DFT results

## transition state for the gas-phase protolysis reaction RuOF4 + H2O2 → RuO(OOH)F3 + HF, reaction path with spin multiplicity 1
ωB97X-D3(BJ) results
magnitude of the imaginary frequency: 748 cm-1
total Hirshfeld charge on the first reactant's atoms: -0.09 e

## transition state of the gas-phase protolysis MoH2Cp2 + CH3CH2OH → MoH(CH3CH2O)Cp2 + H2, reaction path with spin multiplicity 1
ωB97X-D3(BJ) results
magnitude of the imaginary frequency: 1375 cm-1
Mo-H distance (additional bond between the two reactants): 2.42 Å
Mo-H Mayer bond order (additional bond between the two reactants): 0.14
total Hirshfeld charge on the first reactant's atoms: 0.30 e

## transition state for the gas-phase ligand-exchange reaction MoOF4 + BCl3 → MoOClF3 + BCl2F, S = 0 pathway, step 1 of 2
ωB97X-D3(BJ) results
magnitude of the imaginary frequency: 172 cm-1
total Hirshfeld charge on the first reactant's atoms: 0.10 e

## transition state for the gas-phase protolysis reaction SiF3OH + H2O → SiF2(OH)2 + HF, reaction path with spin multiplicity 1
ωB97X-D3(BJ) results
magnitude of the imaginary frequency: 708 cm-1
total Hirshfeld charge on the first reactant's atoms: -0.21 e

## transition state for the gas-phase protolysis reaction SiCl3CH3 + HCl → SiCl4 + CH4, reaction path with spin multiplicity 1
ωB97X-D3(BJ) results
magnitude of the imaginary frequency: 689 cm-1
Si-H distance (additional bond between the two reactants): 1.81 Å
Si-H Mayer bond order (additional bond between the two reactants): 0.17
total Hirshfeld charge on the first reactant's atoms: 0.15 e

## transition state of the gas-phase oxidative addition WCp2 + Cl2 → WCp2Cl2, on the S = 1 surface
ωB97X-D3(BJ) results
magnitude of the imaginary frequency: 24 cm-1
total Hirshfeld charge on the first reactant's atoms: -0.05 e
net spin population on the first reactant's atoms: 1.99

## transition state for the gas-phase ligand-exchange reaction ScBr3 + SiF4 → ScBr2F + SiBrF3, reaction path with spin multiplicity 1
ωB97X-D3(BJ) results
magnitude of the imaginary frequency: 82 cm-1
total Hirshfeld charge on the first reactant's atoms: 0.11 e

## TS1 for Sc–O cleavage by H3PO4 in the Sc2O3 cluster model Sc(OH)2(H2O)-OSc(OH)2(H2O) in aqueous solution, 3 further explicit waters, etchant at 1 mol/L, a path on which the metal first binds the new group; at this point: Sc-O forms
B3LYP-D4/C-PCM results
magnitude of the imaginary frequency: 87 cm-1

## first-order saddle point along the gas-phase abstraction path from Si(OCH3)4 + OH to Si(OCH2)(OCH3)3 + H2O, doublet reaction channel
ωB97X-D3(BJ) results
magnitude of the imaginary frequency: 829 cm-1
total Hirshfeld charge on the first reactant's atoms: 0.14 e
net spin population on the first reactant's atoms: 0.35

## first transition state for aqueous cleavage of the Ta-O bond in TaO(OH)2-OTaO(OH)2, a cluster model of Ta2O5, by H2O2 with its O-O bond intact, 3 further explicit waters, etchant at 1 mol/L, a path on which the metal first binds the new group; at this point: Ta-O forms
B3LYP-D4/C-PCM results
magnitude of the imaginary frequency: 116 cm-1

## the transition state of the gas-phase ligand exchange Sn(CH3)2Cl2 + Al(CH3)3 → Sn(CH3)3Cl + Al(CH3)2Cl, singlet path
ωB97X-D3(BJ) results
magnitude of the imaginary frequency: 110 cm-1
total Hirshfeld charge on the first reactant's atoms: 0.17 e

## transition state for the gas-phase protolysis reaction MoO2(OH)Br + H2O → MoO2(OH)2 + HBr, reaction path with spin multiplicity 1
ωB97X-D3(BJ) results
magnitude of the imaginary frequency: 726 cm-1
total Hirshfeld charge on the first reactant's atoms: -0.03 e

## the transition state of the gas-phase protolysis Ni(CH2CHCH2)Cp + HBr → NiCpBr + CH3CHCH2, singlet path
ωB97X-D3(BJ) results
magnitude of the imaginary frequency: 388 cm-1
Ni-H distance (additional bond between the two reactants): 1.82 Å
Ni-H Mayer bond order (additional bond between the two reactants): 0.18
total Hirshfeld charge on the first reactant's atoms: 0.46 e

## transition state of the gas-phase protolysis TiCpCl3 + N2H4 → Ti(NH2NH)Cl3 + CpH, reaction path with spin multiplicity 1
ωB97X-D3(BJ) results
magnitude of the imaginary frequency: 1306 cm-1
total Hirshfeld charge on the first reactant's atoms: -0.27 e

## the transition state of the gas-phase ligand exchange Sc(Me-amd)Cp2 + SiH3N(CH3)2 → Sc(N(CH3)2)Cp2 + SiH3N(C(CH3)(NCH3))(CH3), singlet path, step 2 of 2; Me-amd: N,N'-dimethylacetamidinate
ωB97X-D3(BJ) results
magnitude of the imaginary frequency: 83 cm-1
total Hirshfeld charge on the first reactant's atoms: 0.14 e

## first transition state (TS1) for aqueous Nb-O scission in the Nb2O5 model cluster NbO(OH)2-ONbO(OH)2 by HF in the presence of H3O⁺, 3 further explicit waters, etchant at 1 mol/L, its parts already together, a path on which the metal first binds the new group; at this point: Nb-F forms and H transfer
B3LYP-D4/C-PCM results
magnitude of the imaginary frequency: 70 cm-1
Nb-F distance (forming bond): 2.739 Å
angle between the forming bond and the bond to the leaving group: 76 degrees

## transition state of the gas-phase abstraction Rh(MeCp)(chd) + O → Rh(cyclo[CH2CHCHCHCHCH])(MeCp) + OH, triplet path; chd: 1,3-cyclohexadiene
ωB97X-D3(BJ) results
magnitude of the imaginary frequency: 1789 cm-1
Rh-O distance (additional bond between the two reactants): 1.87 Å
Rh-O Mayer bond order (additional bond between the two reactants): 0.97
total Hirshfeld charge on the first reactant's atoms: 0.35 e
net spin population on the first reactant's atoms: 1.32

## transition state of the gas-phase silylation Pt(CH3)2(cod) + SiH2Cl2 → Pt(SiHCl2)(CH3)(cod) + CH4, singlet path, step 1 of 2; cod: 1,5-cyclooctadiene
ωB97X-D3(BJ) results
magnitude of the imaginary frequency: 94 cm-1
Pt-H distance (additional bond between the two reactants): 1.82 Å
Pt-H Mayer bond order (additional bond between the two reactants): 0.21
total Hirshfeld charge on the first reactant's atoms: 0.13 e

## the transition state of the gas-phase abstraction Ir(acac)(CO)2 + O → Ir(CH3C(O)CHC(CH2)O)(CO)2 + OH, triplet path, step 1 of 2; acac: acetylacetonate
ωB97X-D3(BJ) results
magnitude of the imaginary frequency: 1632 cm-1
total Hirshfeld charge on the first reactant's atoms: 0.12 e
net spin population on the first reactant's atoms: 0.52

## the transition state of the gas-phase insertion SiBr4 + SiHCl → SiHBrClSiBr3, singlet path
ωB97X-D3(BJ) results
magnitude of the imaginary frequency: 203 cm-1
total Hirshfeld charge on the first reactant's atoms: 0.04 e

## transition state of the gas-phase abstraction Ti(CH3CH(CH3)O)4 + CH3 → Ti(CH3CH(CH2)O)(CH3CH(CH3)O)3 + CH4, doublet reaction channel
ωB97X-D3(BJ) results
magnitude of the imaginary frequency: 1853 cm-1
total Hirshfeld charge on the first reactant's atoms: 0.02 e
net spin population on the first reactant's atoms: 0.51

## first transition state in the aqueous cleavage of the In-O bond of In(OH)2(H2O)-OSi(OH)3 (a cluster model of a silicate of In) by F⁻, 3 further explicit waters, etchant at 1 mol/L, a path on which the metal first binds the new group; at this point: In-F forms
B3LYP-D4/C-PCM results
magnitude of the imaginary frequency: 104 cm-1

## transition state of the gas-phase protolysis YCp3 + HCOOH → Y(HCOO)Cp2 + CpH, reaction path with spin multiplicity 1
ωB97X-D3(BJ) results
magnitude of the imaginary frequency: 1377 cm-1
total Hirshfeld charge on the first reactant's atoms: 0.08 e

## transition state of the gas-phase oxidative addition Rh(acac)(CO) + H2S → RhH(acac)(SH)(CO), singlet path; acac: acetylacetonate
ωB97X-D3(BJ) results
magnitude of the imaginary frequency: 606 cm-1
total Hirshfeld charge on the first reactant's atoms: 0.11 e